Computed values

Crystal & Symmetry & Case & Functional & Remark & Result \\
\hline
BiGaSe3 & P-1 & neutral gallium vacancy defect (Vac_Ga), simulation box of 30 atoms & PBEsol & - & mean outward NN displacement Δr around the defect -0.212 Å; largest host-atom relaxation distance 0.985 Å \\
AlCoLa (010) surface & C2/m & 8.9 Å thin film & r²SCAN-L & - & near-Fermi-level density of states (DOS, window half-width ≈ 0.2 eV) 0.832 states/eV per atom \\
CGaHf2 & R3m & - & LDA & - & near-Fermi-level density of states (DOS, window half-width ≈ 0.4 eV) 0.351 states/eV per atom \\
TiIrAu & C2/m & Ni substituting for Ir, 1 in 12 & HSE06 & doubtful: the cell isn't fully relaxed & ΔE_sub 0.42 eV \\
MgYPt4Al2 & - & (11-20) film, about 9 Å thick (on the ordered crystal's own axes), with Zn for the outermost Mg & HSE06 & - & vacuum work function 4.57 eV \\
SrAg8Ga4 & P-1 & In substituting for Ag (10-fold site), 1 in 16 & PBEsol & - & near-Fermi-level density of states (DOS, window half-width ≈ 0.4 eV) 0.305 states/eV per atom \\
MgN2V (11-20) surface & R-3m & 4.3 Å thin film & r2SCAN & - & net magnetic moment μ 0.08 μ_B/atom \\
S4SnV & Imma & - & PBEsol & - & net magnetic moment μ 0.12 μ_B/atom \\